compound & space group & case & functional & remark & result \\
\hline
Si3GeS4 & Cm & - & r2SCAN+D3(BJ) & doubtful: the gap is so narrow that the bands may be inverted & hole mass (harmonic mean over directions) 0.229 m_e \\
Al2LaY4 & No. 166 & (10-11)-oriented surface, 13.5 Å film & r2SCAN+SOC & - & work function 3.1 eV \\
CdMgSTe & No. 160 & (11-20)-oriented surface, 10.8 Å film & optB86b-vdW & - & ionization energy 5.4 eV \\
BaGeIr & No. 198 & substitutional Ca on the Ba site, 1 in 8 & r2SCAN & - & substitution energy 0.2 eV \\
NbI5 & P21/c & S substituting for I (site 2 of 5), 1 in 20 & SOGGA & doubtful: it includes the strain energy of another functional's geometry & substitution energy 0.9 eV \\
Co3Si5V & No. 119 & - & vdW-DF2 & - & density of states within about 0.4 eV of the Fermi level 0.377 states/eV per atom \\
Ag2Al2STe3 & No. 5 & - & PBEsol & - & mean electron mass 0.13 m_e \\
Co5Si & P4/mmm & (110) surface, 5.4 Å film & HISS & doubtful: the cells may be in different spin or electronic states, so their differences needn't come from the stated change & work function 4.2 eV \\
NiPd3S4 & No. 84 & neutral vacant Pd site (site 1 of 2), 32-atom cell, from the pure elements & PBEsol & - & defect formation energy 2.3 eV \\
HfPtSe6Zr & No. 156 & substitutional Br on the Se site (site 6 of 6), 1 in 24 & r2SCAN+rVV10 & - & lattice constant a 3.746 Å; lattice constant c 17.89 Å; mean distance from the doped site to its 3 nearest neighbours 2.645 Å; change in volume per atom 0.154 % \\
LuO4W & No. 13 & substitutional Nb on the W site, 1 in 4 & PBEsol & - & density of states within about 0.4 eV of the Fermi level 0.416 states/eV per atom \\
thortveitite-type Ge2O7Sc2 & No. 12 & substitutional Cu on the Ge site, 1 in 8 & r2SCAN & - & substitution energy 6.3 eV \\
AlNiSc2 & - & (110) film, about 9 Å thick, with Mg for the outermost Al & LDA & - & calculated band gap 0.0 eV \\
C15 Cr2Ti & - & substitutional La on the Ti site, 1 in 8 & HSE06 & - & substitution energy 4.5 eV \\
Al4BaPt4 & - & (101) film, about 8 Å thick (on the ordered crystal's own axes) & r2SCAN & - & work function 4.2 eV \\
La4Ni3O8 & Fmmm & Ir substituting for Ni (site 1 of 2), 1 in 6 & r2SCAN+rVV10 & doubtful: the cells may be in different spin or electronic states, so their differences needn't come from the stated change & substitution energy 0.6 eV \\